Bi3Sb (space group Pm), +0.75% uniaxial strain along [001] by GGA-PBEsol → maximum distance from Sb to its first-shell neighbors 3.007 Å, average Poisson strain -0.145 %
Sb2S3 (space group C2/m), -3% biaxial strain in the (001) plane by PBE+D3(BJ) → maximum distance from Sb to its first-shell neighbors 2.851 Å, out-of-plane strain normal to (001) 4.139 %
K2CuSb (space group Cmcm), biaxially strained by +1% in the (001) plane by r²SCAN → maximum distance from Sb to its first-shell neighbors 2.504 Å, out-of-plane strain normal to (001) -0.897 %
Sb4P3I3 (space group Pm), under 2 GPa pressure by GGA-PBEsol → maximum distance from Sb to its first-shell neighbors 3.217 Å, change in cell volume -6.805 %
ScPb2SbO6 (space group Imm2), biaxially strained by -0.8% in the (100) plane by GGA-PBE → maximum distance from Sb to its first-shell neighbors 2.026 Å, out-of-plane strain normal to (100) 0.491 %
ordered In0.2Ga0.4Al0.4Sb (space group Imm2), biaxially strained by -1% in the (100) plane by GGA-PBEsol → maximum distance from Sb to its first-shell neighbors 2.781 Å, out-of-plane strain normal to (100) 0.667 %
GeBiSbTe4 (space group C2/m), biaxially strained by -2.4% in the (001) plane by GGA-PBEsol → maximum distance from Sb to its first-shell neighbors 3.205 Å, out-of-plane strain normal to (001) 3.395 %
In2AlAs2Sb (space group Imm2) by GGA-PBEsol → maximum distance from Sb to its first-shell neighbors 2.774 Å
ordered Sn0.5Ge0.5Sb2Se4 (space group Cm), +1% uniaxial strain parallel to [100] by GGA-PBE → maximum distance from Sb to its first-shell neighbors 3.444 Å, average Poisson strain -0.330 %
LiSbO2 (space group Pmma), biaxially strained by +3% in the (001) plane by GGA-PBE → maximum distance from Sb to its first-shell neighbors 2.264 Å, out-of-plane strain normal to (001) -2.566 %
Sb2Se3 (space group Pnma) by PBE+D3(BJ) → maximum distance from Sb to its first-shell neighbors 3.110 Å
GaBNSb (space group Pmm2), under 1.5 GPa pressure by rev-vdW-DF2 → maximum distance from Sb to its first-shell neighbors 2.681 Å, change in cell volume -4.470 %
InGa4AlSb6 (space group Cm), biaxially strained by +1.5% in the (001) plane by r²SCAN → maximum distance from Sb to its first-shell neighbors 2.839 Å, out-of-plane strain normal to (001) -1.099 %
In5AlSb6 (space group Cm), +1.5% uniaxial strain parallel to [010] by GGA-PBE → maximum distance from Sb to its first-shell neighbors 2.905 Å, average Poisson strain -0.466 %
Al3As2Sb (space group Imm2), +2.4% uniaxial strain parallel to [100] by GGA-PBEsol → maximum distance from Sb to its first-shell neighbors 2.659 Å, average Poisson strain -0.635 %
KSbSe2 (space group P2/c), biaxially strained by -4.5% in the (100) plane by GGA-PBE → maximum distance from Sb to its first-shell neighbors 2.908 Å, out-of-plane strain normal to (100) 3.588 %